DFT results

MnP, (001)-oriented film, about 9 Å thick
functional: RPBE
electron work function: 4.81 eV

trigonal ZrTe₂ (P3̄m1), free-standing 2D crystal, 3 layers
functional: DFT-LDA
electron work function: 5.09 eV

FeAl (Pm-3m), (110) surface, 6.1 Å film
functional: optB86b-vdW
electron work function: 4.87 eV

rhombohedral Ta₂CAl(112̄0) (R3̄m), 7.7 Å film
functional: DFT (PBEsol)
electron work function: 3.81 eV

ThCr2Si2-type Co₂SrP₂(101), 7.1 Å film
functional: DFT (PBEsol)
electron work function: 4.22 eV

Al₂Ti, (010)-oriented film, about 12 Å thick, with Ir for the outermost Al
functional: DFT (PBE)
electron work function: 4.13 eV

MgSb2 (P21/m), (010) surface, 6.0 Å film
functional: DFT (PBEsol)
electron work function: 4.06 eV

AlNi, (110)-oriented film, about 14 Å thick, with Mg for the outermost Al
functional: DFT-LDA
electron work function: 3.82 eV

Nb5Te4 (I4/m), (001) surface, 5.4 Å film
functional: r2SCAN meta-GGA
electron work function: 4.08 eV

tetragonal Cu₂SrSb₂(100) (P4/nmm), 6.8 Å film
functional: DFT (PBE)
electron work function: 3.82 eV

tetragonal SnCuO₂ (P4mm), free-standing 2D crystal, 1 layer
functional: r²SCAN+D3(BJ)
remark: doubtful
electron work function: 5.11 eV

trigonal Ti₂ZrN₃(101̄0) (P3̄m1), 5.4 Å film
functional: DFT (PBE)
electron work function: 4.07 eV

α-ZrSi(100), 3.5 Å film
functional: DFT (PBE)
electron work function: 3.06 eV

tetragonal Pb₂Pd(101) (I4/mcm), 4.4 Å film
functional: r2SCAN meta-GGA
electron work function: 4.12 eV

rhombohedral ordered Zr₀.₅Ti₀.₅N(112̄0) (R3̄m), 6.3 Å film
functional: optB88-vdW
electron work function: 2.81 eV

trigonal ordered MnS₀.₅Se₀.₅(112̄0) (P3m1), 6.0 Å film
functional: vdW-DF2
remark: not the ground state
electron work function: 5.18 eV